{"compound": "orthorhombic Pca2_1 HfO2 with Y and Sc on 6.25% and 6.25% of the cation sites and compensating V_O on 3.12% of the O sites", "system": "fully relaxed, one Hf28Y2Sc2O62 SQS, uniform switching through the tetragonal P4_2/nmc structure", "method": "r²SCAN+rVV10", "anion switching displacement relative to the cations (mean) [angstrom]": 0.493, "effective charge of an anion over its travel [e]": -1.96}
{"compound": "AlHCl2 adsorbate on Al3Ta(110), Al-terminated", "method": "r²SCAN+rVV10//rev-vdW-DF2", "remark": "the same calculation in rev-vdW-DF2 missed its lab check", "energy of adsorption (negative = exothermic) [eV]": -2.39, "E_f [reference phases: Al(s), HCl(g), H2(g)] [eV]": -4.07}
{"compound": "aqueous-phase H2SO5 oxidation of the Ge-H bond in the GeH(GeH3)2-H cluster model of Ge", "system": "extra explicit H2O: 3, etchant: 1 M and preassociated, oxidation: single-step", "method": "LC-ωPBE-D3(BJ)/SMD//B3LYP-D4", "remark": "this method missed its lab check", "ΔG(separated reactants → reactant complex) at 25 °C [kJ/mol]": 21.9, "free-energy barrier from the separated reactants for formation of the Ge–O and H–O bonds with cleavage of the Ge–H and O–O bonds at 25 °C [kJ/mol]": 135.6, "product-complex free energy at 25 °C, referenced to the free reactants [kJ/mol]": -375.4}
{"compound": "amorphous In-Ga-Zn oxide (In:Ga:Zn = 1:1:2)", "system": "O atom (bonded to 1 Ga and 2 Zn; 3.32 Å from the defect) at an O vacancy (charge 0; the missing O was bonded to 2 In and 2 Zn; nearest metals Zn at 1.7 Å, In at 1.7 Å, In at 2.3 Å, Zn at 3.0 Å and Ga at 3.5 Å)", "method": "LAK on r²SCAN geometries", "remark": "such values missed their lab check; a learned potential made the glass; the structure isn't a minimum in HSE06", "C_Q (e²qQ/h) of ¹⁷O [MHz]": 2.81}
{"compound": "the reaction CH3NH2* → CH3* + NH2* on Ni(111)", "method": "harmonic transition-state theory on rev-vdW-DF2", "remark": "this method missed its lab check on barriers", "log10 of the rate constant of the forward reaction in s⁻¹ at 200 °C": -5.1, "log10 of the rate constant of the forward reaction in s⁻¹ at 300 °C": -1.9, "log10 of the rate constant of the forward reaction in s⁻¹ at 400 °C": 0.3, "log10 of the reverse rate constant in s⁻¹ at 300 °C, per site at unit coverages": -3.1, "base-10 logarithm of the reactive sticking coefficient at 300 °C": -9.1}
{"compound": "single Mn dopant replacing a host atom 2.4 Å under the Al(111) surface", "method": "r²SCAN+rVV10 on rescaled rev-vdW-DF2 geometries", "remark": "the same calculation in rev-vdW-DF2 missed its lab check on pure metals", "substitutional formation energy referenced to a free Mn atom and solid Al [eV]": -3.93, "segregation energy relative to the equivalent site 4.7 Å below the surface (negative if this site is favored) [eV]": 0.05}
{"compound": "thermal ALD of IrSi on Si-terminated IrSi(011) (axes b < a < c) from Ir(acac)(CO)2, then Si2Cl6, then H2", "system": "doses: 10 Pa for 2 s then 100 Pa for 10 s then 100 Pa for 10 s, with 5 s purges, acac: acetylacetonate", "method": "a mean-field microkinetic model on r²SCAN+rVV10//rev-vdW-DF2 (worse than guessing on published processes)", "remark": "this model missed its lab check; growth from the precursor alone may be false; the precursor already loosens a ligand as it lands; the model has no sink for the precursor's carbon, so any that stays limits growth; saturation is unsure, as dense layers rebuild the surface; no growth of IrSi, with solid SiO2 favoured; that may be false, as this functional puts deposition too far uphill; not yet steady", "net growth per cycle (GPC) of Ir at 200 °C [atoms/nm²]": 0.00, "net growth per cycle (GPC) of Si at 200 °C [atoms/nm²]": 0.00}
{"compound": "Cu2Al3", "space_group": "P-3m1", "system": "copper self-interstitial", "method": "PBEsol", "remark": "not checked against measurements", "defect formation energy (effective), E_f^eff, for the on-stoichiometry crystal at 300 °C [eV]": 0.35}
{"compound": "interstitial H in loosely packed, low-density amorphous InGaZnO4 (5.24 g/cm³)", "system": "168-atom cell, configuration 2", "method": "DD-PBE0 + transition-state theory with r²SCAN prefactors", "remark": "a learned potential made the glass; the activation energy is too high, to judge by measurements", "effective activation energy of defect diffusion, charge state +1, 100 to 400 °C [eV]": 0.99, "log10 of the Arrhenius prefactor of the diffusivity in cm²/s for charge +1 between 100 and 400 °C": -2.7}
{"compound": "a-Al2O3 (7.2 OH/nm²)", "system": "reaction Si(nBu)(OH)3 → C4H11O3Si* + H* (by O-H scission; Si(nBu)(OH)3 = butyltrihydroxysilane), 1.11 nm² supercell, gas pressure 10 Pa", "method": "transition-state theory on optB88-vdW//r²SCAN+rVV10", "remark": "r2SCAN+rVV10 missed its lab check on sticking probabilities; crowded by its periodic images; one patch of a glass that a learned potential made; the slab has a lower form", "log10 of the rate constant from the adsorbed state in s⁻¹ at 250 °C": 8.7}
{"compound": "TiN(111), with a full layer of O in the places of the next N, and H on one O in three", "system": "surface Ti atom (bonded to 3 O, and to O and 2 Cl of the adsorbate; 1.1 Å above the adsorbate-free surface's top heavy atom) beside intact adsorbed MoOCl4, coverage 1.08 per nm²", "method": "PBEsol ΔSCF on r²SCAN+rVV10 geometries", "remark": "its lab check passed, but had no case like this; an idealized termination; its calibration, in a metal, may not carry over; a bond of the surface opens", "Ti 2p3/2 XPS peak position on a Fermi-referenced binding-energy scale calibrated with one measured line [eV]": 455.04}
{"compound": "gas-phase reaction WF6 + SiH(NH2)3 → WHF5 + SiF(NH2)3", "system": "second reactant: a molecular model of a hydride on nitride; surface modeled: silicon nitride", "method": "ωB97X-D3(BJ)", "distance between the W and F atoms of the reacting bond in the first reactant [angstrom]": 1.84, "MBO of the reacting W–F bond in reactant 1": 1.09, "first reactant's Hirshfeld charge on tungsten [e]": 0.99, "Si–H interatomic distance for the bond undergoing reaction in the second reactant [angstrom]": 1.49, "Mayer bond order of the reacting Si-H bond in the second reactant": 0.95, "q_Hirshfeld(Si) in reactant 2 [e]": 0.42}
{"compound": "baddeleyite-type HfO2", "system": "iron incorporated on the hafnium sublattice, charge -1, spin 5/2, about C1 symmetry, nucleus: Hf with 7 O at 2.02 to 2.26 Å, 3.81 Å from the atom with the most spin", "method": "r²SCAN on HSE06 geometries", "remark": "hardly checked against measurements for such a metal; the isotropic part lacks core polarization", "isotropic hyperfine coupling constant of ¹⁷⁷Hf [MHz]": 4.96, "dipolar ¹⁷⁷Hf hyperfine coupling constant T (A∥ = a_iso + 2T) [MHz]": 0.35}
{"compound": "4H-SiC", "system": "complex of a carbon vacancy and interstitial hydrogen, 4H polytype, charge 0, spin 1/2, on the quasi-cubic site of C, about Cs symmetry, nucleus: Si with 1 H at 1.75 Å and 3 C at 1.87 to 1.90 Å, with the most spin", "method": "r²SCAN on HSE06 geometries", "remark": "the isotropic part lacks core polarization", "²⁹Si a_iso [MHz]": -386, "anisotropic ²⁹Si hyperfine constant b (A∥ = a + 2b) [MHz]": -44.5}
{"compound": "gas-phase dissociation ZrMe2⁺ → ZrMe + CH3⁺", "method": "ωB97M-V//ωB97X-D3(BJ)", "remark": "not checked against measurements; a ground state's spin is unsure", "fragmentation energy at 0 K [eV]": 6.54}
{"compound": "gas-phase dissociative electron attachment e⁻ + CrO2Me2 → CrO2Me⁻ + CH3", "method": "PBE0-D3(BJ)//ωB97X-D3(BJ)", "remark": "not checked against measurements; the double hybrid and the other functionals disagree", "0 K thermochemical limit for the reaction [eV]": -0.61}
{"compound": "gas-phase dissociation AsH(NMe2) → As(NMe2) + H", "method": "r²SCAN-D4//ωB97X-D3(BJ)", "remark": "not checked against measurements; a ground state's spin is unsure", "energy required to break the bond at T = 0 K [eV]": 2.90}
{"compound": "Li2Ta3N5", "space_group": "C2/m", "system": "structure optimized with r2SCAN, axes chosen so that a > c > b", "method": "PBEsol + Boltzmann transport with a constant relaxation time", "remark": "the same calculation in r2SCAN missed its lab check on Hall coefficients for a constant mean free path; so anisotropic that a polycrystal's value can lie far from the mean", "ordinary Hall effect (OHE) coefficient averaged over orientations at 295 K (weak field, negative for electrons) [×10⁻¹⁰ m³/C]": -2.73}
{"compound": "gaseous RuI2(CO)2", "system": "name: dicarbonyldiiodoruthenium", "method": "PBE0-D3(BJ)//ωB97X-D3(BJ)", "remark": "not checked against measurements; probably a little low, as the bonds to iodine come out too short", "electron affinity at the fixed neutral geometry [eV]": 2.31, "anion vertical detachment energy [eV]": 4.00}
{"compound": "tetragonal (P42/nmc) ZrO2 with Y on 6.25% of the cation sites and compensating vacancies on 1.56% of the O sites", "system": "clamped to the polar phase's (001) plane at -2% biaxial strain, in its own lowest orientation, one quasi-random Zr30Y2O63 cell", "method": "LDA", "remark": "the same calculation in r2SCAN+rVV10 missed its lab check", "ΔE relative to the polar Pca2_1 film [meV per formula unit]": -38.1}
{"compound": "wurtzite BeO", "system": "indium incorporated on the beryllium sublattice", "method": "r²SCAN with HSE06 band edges", "remark": "a further charge may be stable; this method missed its lab check", "highest stable charge state [e]": 1, "lowest thermodynamically stable charge state [e]": -3}
{"compound": "ZrO2, tetragonal, S.G. P42/nmc", "system": "in-plane lattice fixed to the polar phase's (111) plane at -3% biaxial strain, most stable orientation of this phase", "method": "r2SCAN", "remark": "the same calculation in r2SCAN+rVV10 missed its lab check; the tetragonal cell is distorted, and is tetragonal only on average", "ΔE relative to the polar Pca2_1 film [meV per formula unit]": -43.3}
{"compound": "a-SiO2 with CH3 bonded to surface Si at 4.1 groups/nm²", "system": "O atom (in a molecule with no bond to the surface; bonded to C) of intact adsorbed CF3COOH, adsorbate coverage of 0.69 per nm²", "method": "HSE06 ΔSCF on r²SCAN+rVV10 geometries", "remark": "its lab check passed, but had no case like this; one small patch, and a learned potential made the glass", "O 1s core-level binding energy (CLBE, from the surface's pre-adsorption vacuum level, aligned to one measured peak) [eV]": 537.76, "XPS chemical shift of O 1s from the substrate component [eV]": 0.48}
{"compound": "gaseous OsF3", "system": "name: osmium trifluoride", "method": "ωB97M-V//ωB97X-D3(BJ)", "energy change of the cation on relaxation from the neutral geometry [eV]": -0.71, "energy change of the anion on relaxation from the neutral geometry [eV]": -0.49}